{"formula": "zinc-blende boron nitride", "case": "B-site Rh (Rh_{B})", "xc": "HSE", "remark": "less sure for a partly filled d or f shell; the host's gap may be too narrow", "ε(-1/-2) − E_v [eV]": 5.41, "E_c − ε(-1/-2) [eV]": 0.38}
{"formula": "La,Sc-codoped polar orthorhombic (Pca2_1) ZrO2 with La on 3.12% and Sc on 3.12% of the cation sites and compensating vacancies on 1.56% of the O sites", "case": "zero stress, single Zr30LaScO63 SQS, single domain, axis 1 ∥ long axis, axis 3 ∥ P (fluorite reference)", "xc": "GGA-PBEsol", "remark": "not checked against measurements", "C11 [GPa]": 348, "C22 [GPa]": 351, "C33 [GPa]": 349, "C23 [GPa]": 117, "C13 [GPa]": 109, "C12 [GPa]": 138}
{"formula": "diffusion of the interstitial C along the coincidence interface of Al-terminated θ-CuAl2(001) with O-terminated α-quartz SiO2(0001)", "case": "domain-matched at 3:5 surface unit cells, 15° twist, SiO2 carrying strains of 3.5% and -0.4%", "xc": "GGA-PBEsol", "remark": "the same calculation in r2SCAN missed its lab check; an idealized interface; some host atoms leave their sites in the lowest form", "migration barrier along [010] [eV]": 1.49, "migration barrier along [-100] [eV]": 1.49, "excess migration barrier over bulk for the easiest direction [eV]": 0.77, "migration barrier in the easiest direction minus the bulk's, plus the segregation energy [eV]": -0.14}
{"formula": "cleavage of CH3CHCH2* into CH2CHCH2* + H* on a δ-Ni2Si(100) slab (cell axes b < a < c) terminated by Ni and pre-covered by 13.4 Si per nm²", "case": "in-plane cell area 1.05 nm²", "xc": "rev-vdW-DF2", "remark": "not checked against measurements; the surface itself rearranges", "Δ_rE for separately adsorbed species [eV]": -0.05}
{"formula": "bond-breaking step (CH3)3CNH2* → (CH3)3CNH* + hydrogen adatom on molybdenum (110) with a preadsorbed CH2CHCH2 density of 2.7 nm⁻²", "case": "in-plane cell area 1.12 nm²", "xc": "harmonic transition-state theory on optB88-vdW//rev-vdW-DF2", "remark": "the same calculation in rev-vdW-DF2 missed its lab check on clean surfaces' barriers; the barrier may be too high, as the path starts above the reactants' lowest state; any barrier to entering the layer is left out; may be too fast, as any rise to the separated fragments isn't counted", "log₁₀ of the reaction probability per gas-surface collision at 300 °C, without blocking by the layer": -2.0}
{"formula": "near-interface Al vacancy in Al2O3/Al0.25Ga0.75N(0001)", "case": "0.8 Å inside Al0.25Ga0.75N from its Ga-polar (0001) interface with Al2O3 (interface 1), bonded to 3 N and 1 O", "xc": "HSE", "remark": "one site in one model; includes a wider rearrangement of the stack; not converged with the cell's size; this method missed its lab check", "thermodynamic charge-state transition energy (+1/-1) measured from the valence band top of amorphous Al2O3 [eV]": 2.07, "thermodynamic transition level (+1/-1), energy below the conduction band minimum of amorphous Al2O3 [eV]": 3.37}
{"formula": "Ru(0001), with a quarter layer of O in hcp hollows (2×2)", "case": "C atom (bonded to 3 H and C; C-C 1.53 Å; one of 3 alike) of intact adsorbed Hf(NEtMe)4, coverage 0.57 per nm²", "xc": "r2SCAN ΔSCF on r2SCAN+rVV10 geometries", "remark": "not checked against measurements; the hole is probably overscreened in this small cell; a charge-transfer final state, so the main line may lie higher", "core-level C 1s binding-energy shift (relative to C bonded to 3 H and C in gaseous Hf(NEtMe)4, after adding the adsorbate-free surface's work function) [eV]": 0.79, "final-state (screening) part of the C 1s shift (relative to C bonded to 3 H and C in gaseous Hf(NEtMe)4, after adding the adsorbate-free surface's work function) [eV]": -0.91}
{"formula": "NiCl2* + H* → NiCl* + HCl* on Ni/Si-terminated NiSi(111) with 2.6 H/nm² precoverage", "case": "in-plane cell area 1.16 nm²", "xc": "RPBE//rev-vdW-DF2", "remark": "the layer rearranges into a higher form than its reference, and a lower one may exist; the clean surface's value is doubtful; the barrier may be too low, as DFT didn't follow the whole path", "coverage-induced shift of the transition-state energy from its clean-surface value, both relative to the gas phase [eV]": 0.66}
{"formula": "amorphous oxide of Ga and Zn in the atomic ratio 1:1", "case": "Ga atom (bonded to 4 O; 3.40 Å from the defect) at interstitial H (charge -1; as H on metal; nearest metals Ga at 1.6 Å, Zn at 2.1 Å, Ga at 2.9 Å, Zn at 3.0 Å and Zn at 3.3 Å)", "xc": "r²SCAN", "remark": "such values missed their lab check; a learned potential made the glass; usually not the lowest form at this charge", "⁷¹Ga C_Q [MHz]": 7.9, "electric field gradient asymmetry parameter": 0.65}
{"formula": "the transition state of the gas-phase ligand exchange BBr2CH2CH3 + Zn(C2H5)2 → BBr(CH2CH3)2 + Zn(C2H5)Br", "case": "singlet path", "xc": "ωB97X-D3(BJ)", "d(B–Br) of the breaking bond [Å]": 1.95, "B–Br Mayer BO (bond being broken)": 1.17, "d(Zn–C) of the breaking bond [Å]": 2.01, "Zn–C Mayer BO (bond being broken)": 0.86, "incipient B–C bond distance [Å]": 2.59, "B–C Mayer bond order (forming bond)": 0.15}
{"formula": "gas-phase formation of TaHI4 and GeH3I from TaI5 and GeH4 via ligand exchange", "xc": "ωB97X-D3(BJ)", "ΔS_r(T = 298 K, P = 1 bar) [J/(mol K)]": 30.5, "ΣZPE(products) − ΣZPE(reactants) [kJ mol⁻¹]": 3.4}
{"formula": "anatase TiO2(001) hydroxylated to 4.7 terminal OH groups/nm²", "case": "surface Ti atom (bonded to 5 O, and to O of the adsorbate; 1.6 Å below the adsorbate-free surface's top heavy atom) beside intact adsorbed acetylacetone (enol), adsorbate coverage of 0.78 per nm²", "xc": "r2SCAN ΔSCF on r2SCAN+rVV10 geometries", "remark": "the real surface's full reconstruction is left out; less sure, as electrons probably drifted into a level that the hole pulls down; less sure for a transition metal in a compound", "Ti 2p3/2 binding energy shift relative to the substrate peak [eV]": 0.02, "Ti 2p3/2 XPS shift due to final-state effects, measured from the substrate's own peak [eV]": 0.11}
{"formula": "(111) surface of β-PbF2", "case": "reaction Pb* + 2 F* + 2 CH4(g) → Pb vacancy + Pb(CH3)2(g) + 2 HF(g) at a top Pb atom (originally bonded to 7 F), surface area of 1.35 nm² per cell", "xc": "RPBE//r2SCAN+rVV10", "remark": "r2SCAN+rVV10 missed its lab check on which materials etch; may include a rearrangement of the surface; the vacancy's form may be peculiar to r2SCAN+rVV10", "overall reaction energy, normalized per atom removed [eV]": 6.02}
{"formula": "amorphous oxide of In and Ga in the atomic ratio 3:1", "case": "In atom (bonded to 6 O; 3.50 Å from the defect) at an O vacancy (charge 0; the missing O was bonded to 4 In; nearest metals In at 1.8 Å, In at 2.0 Å, In at 2.4 Å, In at 2.6 Å and In at 3.3 Å)", "xc": "r²SCAN", "remark": "not checked against measurements; a learned potential made the glass; it may ionize in a larger cell; with the core hole its sign may differ", "initial-state contribution to the In 1s binding energy shift from the average over In atoms in the defect-free film [eV]": 0.04, "In 1s binding energy shift without final-state effects, relative to the same atom in the absence of the defect [eV]": 0.01}
{"formula": "β-Si3N4(0001) (NH2: 6.0 nm⁻², NH: 6.0 nm⁻²)", "case": "band of the symmetric N-H stretch of hydrogen-bonded NH2 bonded to Si (one mode per cell) at the reacting site after the step Ru(dmbd)(CO)3 → Ru(dmbd)(CO)2* + CO (dmbd = 2,3-dimethylbutadiene), in-plane cell area of 1.5 nm²", "xc": "r2SCAN+rVV10", "remark": "such values missed their lab check in r2SCAN+rVV10; the product may have lower forms", "vibrational frequency in the harmonic approximation [cm⁻¹]": 3532, "harmonic vibrational frequency upon H-to-D isotopic substitution [cm⁻¹]": 2552}
{"formula": "near-interface V_O at Ge(001)/GeO2, interface model 2", "case": "1.5 Å into the Ge from interface 1, total charge 0, reaction: Ge-Ge + H2O → Ge-OH + H-Ge", "xc": "r2SCAN+rVV10", "remark": "one path at one site in one model; the products have a lower arrangement; not checked against measurements", "reverse barrier [eV]": 0.62, "energy change of the reaction (products minus reactants) [eV]": 1.49}